First-principles data

With r2SCAN+rVV10, we obtain for CrFe3As3 (P21/m) a volume of 14.8 Å³ per atom.

With r²SCAN, we obtain for a (140) slab of perovskite InCrO3 a surface energy of 1.82 J/m².

With r2SCAN+rVV10, we obtain for a (111) slab of magnesium scandium selenide spinel a surface energy of 0.83 J/m².

With r²SCAN, we obtain for CoPdS2 (C2) a net moment of 0.00 μB per atom.

Calculations on Al2MoO6 (I41/amd) with r²SCAN yield an energy of formation of -2.66 eV per atom.

Calculations on a (140) slab of H6B8O15 (Aem2) with r2SCAN+rVV10 yield a surface energy of 0.60 J/m².

Calculations on RhSCl (P63mc) with r²SCAN yield a shear modulus of 16 GPa and a Young's modulus of 39 GPa.

With r2SCAN+U, we obtain for SrLaFeTaO6 (Pc) a bulk modulus of 152 GPa.

Calculations on the (001) surface of GdCo (I41/amd) with r²SCAN yield a surface energy of 1.12 J/m².

Calculations on Fe6AlTi4O16(AsO4) (C2) with r2SCAN+U yield a density of 3.94 g/cm³ and an energy above competing phases of 107 meV/atom.

Calculations on a (001) slab of Sr2MgMn2P2O2 (I-4m2) with r²SCAN (remark: perhaps lowered by a distortion) yield a surface energy of 1.53 J/m².

With r2SCAN+U, we obtain for FeRhO3 (Pna21) a gain of the lowest order found, collinear or not, over the try's own of 0.0 meV per magnetic atom, a gain of a non-collinear order with the crystal held of 0.0 meV per magnetic atom, a gain of a non-collinear order over the lowest collinear one of 0.0 meV per magnetic atom, a gain of a non-coplanar order over the lowest flat or collinear one of 0.0 meV per magnetic atom, a lead of the lowest order, collinear or not, over parallel spins of 115 meV per magnetic atom and a magnetisation with spins free to turn of 0.00 T.